{"compound": "monoclinic Co2V2O7", "space_group": "C2/m", "system": "(110) surface plane, 9.8 Å film", "method": "DFT-r2SCAN", "maximum local spin moment [μB]": 2.633}
{"compound": "hexagonal MgZr6Bi2", "space_group": "P-62m", "system": "(10-10) surface plane, 6.7 Å film", "method": "SevenNet-0 (machine-learned potential)", "surface energy per unit area [J m⁻²]": 1.02}
{"compound": "Ca2ScRh7P3", "space_group": "I-4m2", "system": "neutral Rh vacancy (site 2 of 4), 26-atom cell, from the pure elements", "method": "PET-OMat-S (machine-learned potential)", "ΔEf [eV]": 1.11}
{"compound": "AgBGeO4", "space_group": "I-4", "method": "MACE-MPA-0+D3(BJ) (machine-learned potential)", "ΔEf [eV atom⁻¹]": -1.70}
{"compound": "CoAl5", "space_group": "I4/mcm", "system": "Mn substituting for Co, 1 in 4", "method": "DFT-PBEsol", "unit cell dimension a [Å]": 6.207, "cell parameter along the c axis [Å]": 9.577, "avg. dopant–NN distance (10 neighbors) [Å]": 2.517, "relative change in volume per atom [%]": 0.847}
{"compound": "Cr4AuGaC2", "space_group": "P-6m2", "system": "neutral Ga-on-Cr antisite (site 1 of 2), 32-atom cell", "method": "DFT-r2SCAN", "remark": "doubtful", "DOS spin polarization near EF [%]": 34.30, "net spin magnetisation per cell [μB]": 10.99, "maximum local spin moment [μB]": 2.087}
{"compound": "rhombohedral ScAgTe2", "space_group": "R3m", "system": "(11-20) surface plane, 4.2 Å film", "method": "DFT (LDA)", "remark": "doubtful: it includes the strain energy of another functional's geometry", "surface energy per unit area [J m⁻²]": 0.42}
{"compound": "triclinic Li3IrO4", "space_group": "P-1", "system": "neutral O monovacancy (next to 2 Ir and 4 Li), 32-atom cell, from the pure elements", "method": "GAM", "remark": "doubtful: it includes the strain energy of another functional's geometry", "ΔEf [eV]": 1.71}
{"compound": "La3Ir2", "space_group": "R-3", "system": "Hf substituting for La (14-fold site), 1 in 18", "method": "DFT-HSE06", "substitution energy [eV]": -0.09}
{"compound": "monoclinic CuNi3Sn2Sb", "space_group": "Cm", "system": "(010) surface plane, 8.0 Å film", "method": "DFT-PBEsol", "theoretical band gap [eV]": 0.00}
{"compound": "CdHgAsBr", "space_group": "Pmma", "system": "sheet, 2 layers", "method": "SG4", "electron affinity (EA) [eV]": 4.27}
{"compound": "cubic FeCo2Ga", "space_group": "Fm-3m", "system": "Rh replacing Fe, 1 in 8", "method": "DFT-r2SCAN", "remark": "doubtful: it includes the strain energy of another functional's geometry", "substitution energy [eV]": 0.99}
{"compound": "Ni2Co5CuAl8", "space_group": "Amm2", "method": "DFT-r2SCAN", "volume per atom [Å³/atom]": 11.7}
{"compound": "ZrTiPd2", "system": "(110) film, about 13 Å thick (on the ordered crystal's own axes), with Pt for the outermost Pd", "method": "DFT-PBEsol", "WF [eV]": 3.94}
{"compound": "Ca2TiPt3Si4", "space_group": "C222", "method": "DFT-PBEsol", "electronic density of states near the Fermi level (within about 0.4 eV) [states/eV per atom]": 0.483}
{"compound": "orthorhombic Y4BSeS2", "space_group": "Cmmm", "method": "HSEsol", "compression modulus [GPa]": 93}
{"compound": "tetragonal MgY4Ga3", "space_group": "P4/mmm", "system": "Zn replacing Mg, 1 in 4", "method": "DFT (LDA)", "electronic density of states near the Fermi level (within about 0.4 eV) [states/eV per atom]": 0.584}
{"compound": "orthorhombic VSe5", "space_group": "Cmcm", "system": "free-standing 2D crystal, 2 layers", "method": "HSE12s", "remark": "doubtful", "WF [eV]": 4.52}
{"compound": "tetragonal La5CS4", "space_group": "I4/m", "system": "(110) surface plane, 12.9 Å film", "method": "vdW-DF2", "electronic density of states near the Fermi level (within about 0.2 eV) [states/eV per atom]": 0.631}
{"compound": "double perovskite In2MnNiO6", "system": "(010) surface plane, 10.6 Å film", "method": "HSEsol", "theoretical band gap [eV]": 2.62}
{"compound": "SrCuZn2Ga", "space_group": "Imm2", "system": "(010) surface, 8.5 Å film", "method": "DFT-HSE06", "theoretical band gap [eV]": 0.00}
{"compound": "rhombohedral Ta2Cr2O11", "space_group": "R-3m", "system": "free-standing 2D crystal, 1 layer", "method": "r²SCAN+D3(BJ)", "ΔEf [eV atom⁻¹]": -2.32}
{"compound": "cubic YbPd3", "space_group": "Pm-3m", "method": "DFT-HSE06", "theoretical band gap [eV]": 0.00}
{"compound": "ScFe4Ga", "space_group": "F-43m", "system": "Nb substituting for Sc, 1 in 4", "method": "HISS", "electronic density of states near the Fermi level (within about 0.4 eV) [states/eV per atom]": 0.338, "DOS spin polarization near EF [%]": -23.49, "maximum local spin moment [μB]": 3.017}